First-principles data

Formula & Symmetry & System & Method & Remark & Result \\
\hline
reaction Ru(Me-amd)2(CO)2(g) + 4 H2O(g) → Ru(s) + 4 HCN(g) + 6 CO(g) + 11 H2(g) & - & Me-amd: N,N'-dimethylacetamidinate & rev-vdW-DF2 & this method missed its lab check, putting depositions too far uphill & ΔE_rxn (electronic) 16.21 eV; ΔG at 200 °C with each gas at 1 bar 3.06 eV; ΔG at 300 °C with each gas at 1 bar 0.91 eV; ΔG at 400 °C with each gas at 1 bar -1.27 eV \\
amorphous In-Ga oxide (In:Ga = 1:5) & - & O atom (bonded to 1 In and 2 Ga at 1.85 to 2.08 Å), defect-free, quenched sample 6 & LAK on r²SCAN geometries & such values missed their lab check; a learned potential made the glass & ¹⁷O QCC (C_Q) 5.05 MHz \\
beta-Ga₂O₃ & - & V(Ga)–Ca(Ga), occupying the Ga(4 O, mean 1.84 Å) and Ga(6 O, mean 2.00 Å) sites, net magnetization 2 μB in charge state +2 and 1 μB in charge state +1, metastable configuration in charge states +2 and +1 & HISS + one-dimensional multiphonon theory with HSE06 coupling & one charge is never the lowest (negative U); the same atoms are lower as another defect; may be a broken-symmetry spin state; the carrier changes its orbital on the way; the host also self-traps holes; the repulsion is overstated; such values missed their lab check badly, and real capture can be far faster & hole trapping cross-section at room temperature, direct multiphonon mechanism, trap charge +1 before capture 4.6e-21 cm² \\
In2O3 (Ia-3) with Bi on 6.25% of the In sites (1.9×10²¹ cm⁻³) & - & periodic array of neutral dopants, site beside 6 O, at the undoped r2SCAN lattice, site symmetry -3, no spin-orbit coupling & LAK on r²SCAN geometries & not checked against measurements; another form is close in energy, and other methods may prefer it; one dopant per cell can't show mixed charge states & number of mobile carriers per dopant in the bands of the host 0.00 \\
HfZrO4 & Pc & Sc on Hf's site next to interstitial H, polar orthorhombic phase, Hf and Zr in alternate (001) planes, charge +1, spin 1/2, about C1 symmetry, nucleus: O with 1 Sc at 2.15 Å, 1 Hf at 2.26 Å and 1 Zr at 2.28 Å, with the most spin & DFT-HSE06 & - & p-projected spin magnetization within the atom's PAW sphere 0.658 electrons \\
gaseous B(NH2)(NHtBu)2 & - & name: aminobis(tert-butylamino)borane & G0W0@ωB97X-D3(BJ)//ωB97X-D3(BJ) & - & IE of occupied level 13, numbered from the top with degenerate levels merged 15.2 eV; IE of occupied level 14, numbered from the top with degenerate levels merged 15.4 eV; IE of occupied level 15, numbered from the top with degenerate levels merged 16.2 eV; IE of occupied level 16, numbered from the top with degenerate levels merged 16.8 eV; IE of occupied level 17, numbered from the top with degenerate levels merged 17.3 eV; IE of occupied level 18, numbered from the top with degenerate levels merged 18.6 eV \\
4H-SiC & - & point defect Cd(Si), 4H polytype, charge 0, spin 1, on the hexagonal site of Si, about Cs symmetry, nucleus: Si with 4 C at 1.86 to 1.89 Å, 1.86 Å from the atom with the most spin & DD-PBE0 on HSE06 geometries & the isotropic part lacks core polarization & ²⁹Si a_iso 9.53 MHz; anisotropic part b of the silicon-29 hyperfine interaction (where A∥ = a + 2b) -0.57 MHz \\
gas-phase ion-pair formation e⁻ + Sn(OEt)4 → Sn(OEt)3⁻ + OEt⁺ (rearranged) + e⁻ & - & - & PBE0-D3(BJ)//ωB97X-D3(BJ) & not checked against measurements & 0 K thermochemical limit for the reaction 6.33 eV \\